{"compound": "MoCr4Mg", "space_group": "F-43m", "method": "GGA-PBEsol", "average volume per atom [Å^3/atom]": 13}
{"compound": "rhombohedral PbLa2I2", "space_group": "R-3m", "system": "(001)-plane biaxial strain: +1%, cell clamped out of plane", "method": "vdW-DF3-opt1", "electron band mass [m0]": 0.35}
{"compound": "tetragonal Cs2TeCl4Br2", "space_group": "I4/mmm", "method": "WC", "electron band mass [m0]": 0.65}
{"compound": "SnIn2Se4", "space_group": "R-3m", "method": "r2SCAN+rVV10", "density of electronic states g(E) within roughly 0.2 eV on either side of the Fermi level [states/eV per atom]": 0.075}
{"compound": "orthorhombic Cu3Co", "space_group": "Cmcm", "system": "parallel spins", "method": "GGA-PBEsol", "remark": "doubtful", "magnetic moment [μ_B/atom]": 0.4}
{"compound": "monoclinic C6H4N2Se", "space_group": "P21/c", "system": "external pressure of 1.5 GPa", "method": "rev-vdW-DF2", "electron band mass [m0]": 2.59}
{"compound": "tetragonal Ir2ZrSiGe", "space_group": "I4mm", "system": "uniaxial strain ε = -1.5% along [001]", "method": "GGA-PBEsol", "average volume per atom [Å^3/atom]": 16}
{"compound": "tetragonal Ag3Mn", "space_group": "I4/mmm", "system": "in the unit cell of MnPd3", "method": "GGA-PBEsol", "mean distance to the closest neighbouring atom [Å]": 2.717, "Ag-site bond length averaged over the 12 nearest neighbours [Å]": 2.729}
{"compound": "trigonal ZnMg2S2Te", "space_group": "P3m1", "system": "in the unit cell of Mg2SnS2Te", "method": "GGA-PBEsol", "density of electronic states g(E) within roughly 0.2 eV on either side of the Fermi level [states/eV per atom]": 0.124}
{"compound": "triclinic BiAuS", "space_group": "P1", "method": "HSE", "remark": "doubtful", "hole effective mass (harmonic mean over directions) [m0]": 0.520}
{"compound": "trigonal Pb2Sn2SSe3", "space_group": "P3m1", "system": "external pressure of 4.5 GPa", "method": "r²SCAN", "unit cell dimension a [Å]": 4.923, "lattice parameter c [Å]": 11.84, "ρ [g/cm3]": 6.154, "mean distance to the closest neighbouring atom [Å]": 2.842, "minimum distance from Pb to its nearest neighbors [Å]": 2.843, "longest Pb–X distance (X = first-shell neighbor) [Å]": 3.037}
{"compound": "C4H9NO2Se", "space_group": "P-1", "system": "+1% uniaxial strain along [010], other dimensions held", "method": "rVV10", "elastic strain energy [meV per atom]": 0.108, "longitudinal stress in uniaxial tension (+) or compression (−) [GPa]": 0.514}
{"compound": "La2Ni3ZnSb4", "space_group": "P-4m2", "system": "-1% uniaxial strain along [110]", "method": "GGA-PBEsol", "elastic strain energy [meV per atom]": 0.633, "longitudinal stress in uniaxial tension (+) or compression (−) [GPa]": -0.765}
{"compound": "Al2GeSe", "space_group": "I-42d", "method": "GGA-PBEsol", "average volume per atom [Å^3/atom]": 24}
{"compound": "OsRhPtNi", "space_group": "Pmmm", "method": "OFR2", "calculated bandgap energy [eV]": 0.0}
{"compound": "monoclinic Ag2Sc3Si4", "space_group": "C2/m", "method": "SevenNet-l3i5 (machine-learned potential)", "E_form [eV/atom]": -0.5}
{"compound": "rhombohedral Al3In4NAs6", "space_group": "R3m", "method": "PET-OMat-S (machine-learned potential)", "average volume per atom [Å^3/atom]": 25}
{"compound": "MnCu2Ga", "space_group": "P4/mmm", "method": "GGA-PBEsol", "magnetic moment [μ_B/atom]": 0.0}
{"compound": "monoclinic Ir2NiSe4", "space_group": "C2/m", "method": "GGA-PBEsol", "average volume per atom [Å^3/atom]": 18}
{"compound": "tetragonal NiNa2H4", "space_group": "I4/mmm", "method": "optB86b-vdW", "E_form [eV/atom]": -0.2}
{"compound": "monoclinic Zr3Sr2O8", "space_group": "C2/m", "method": "GGA-PBEsol", "average volume per atom [Å^3/atom]": 15}
{"compound": "LiNbO3-type zinc metastannate", "system": "(11-20)-plane biaxial strain: +1.5%, cell clamped out of plane", "method": "r²SCAN", "hole effective mass (harmonic mean over directions) [m0]": 2.344, "elastic strain energy [meV per atom]": 6.207, "mean in-plane stress σ_∥ (positive = tensile) [GPa]": 6.035}
{"compound": "triclinic C6H12AgN2O8", "space_group": "P-1", "system": "external pressure of 8 GPa", "method": "rVV10", "remark": "doubtful: the average over energy may be far from the value at the Fermi level itself, and can even change the other way", "density of electronic states g(E) within roughly 0.4 eV on either side of the Fermi level [states/eV per atom]": 0.099}
{"compound": "orthorhombic TiPt5Ge3", "space_group": "Amm2", "system": "in the unit cell of Pt5NiGe3", "method": "PBEsol+DMFT", "maximum long-time d-shell magnetic moment in the paramagnetic phase [μB]": 0.147, "maximum instantaneous local moment of a d shell [μB]": 1.582, "quasi-particle mass in units of the bare band mass": 1.050}
{"compound": "monoclinic ZrHfMg2N4", "space_group": "P2/m", "method": "HSE", "calculated direct band gap [eV]": 2.123, "hole effective mass (harmonic mean over directions) [m0]": 0.464}
{"compound": "monoclinic C5H8NO3PS", "space_group": "P21/c", "system": "external pressure of 3 GPa", "method": "LDA", "remark": "doubtful", "electron band mass [m0]": 6.22}
{"compound": "Eu3Pt4Al4", "space_group": "Cmcm", "method": "PBE+U", "calculated lowest unoccupied minus highest occupied band energy on the Brillouin-zone sampling grid (can exceed the band gap, 0 if smaller than 0.1 eV) [eV]": 0.00}
{"compound": "tetragonal Ag3Ba2YO6", "space_group": "P4/mmm", "system": "external pressure of 16 GPa", "method": "r²SCAN", "unit cell dimension a [Å]": 3.952, "lattice parameter c [Å]": 11.46, "ρ [g/cm3]": 7.265, "mean distance to the closest neighbouring atom [Å]": 2.145, "minimum distance from Ag to its nearest neighbors [Å]": 1.947, "longest Ag–X distance (X = first-shell neighbor) [Å]": 1.978}
{"compound": "orthorhombic Al5IrNiCo2Ru", "space_group": "Amm2", "method": "GGA-PBEsol", "average volume per atom [Å^3/atom]": 12}
{"compound": "C2H10N2OSe3W", "space_group": "P21/c", "system": "on the lattice of C2H10N2OS3W", "method": "GW (G0W0 from r2SCAN)", "calculated direct band gap [eV]": 3.674}
{"compound": "monoclinic GaCoLuO4", "space_group": "Cm", "system": "external pressure of 12 GPa", "method": "vdW-DF-cx", "magnetic moment [μ_B/atom]": 0.0}
{"compound": "rhombohedral Zn3AuCd2", "space_group": "R-3m", "system": "under biaxial strain of -1% in the (0001) plane", "method": "BEEF-vdW", "density of electronic states g(E) within roughly 0.2 eV on either side of the Fermi level [states/eV per atom]": 0.269}